At the r2SCAN+rVV10 level, the etch step Cl(g) → Cl (on its neighbour Si), with the surface's Ge-Si (the named bond) parted (the first reaction of Cl• near the Ge-Si dimer bond of (*Si)2(*SiCl)GeCl; Ge in place of the reacting Si atom) on Si(100)-(2×1) slab fully Cl-capped at the dimers, one Cl per dimer atom (1.18 nm² cell) (remark: without the halogen atom's spin-orbit coupling) shows a zero-point energy correction to the pre-reaction adsorption energy of 0.01 eV.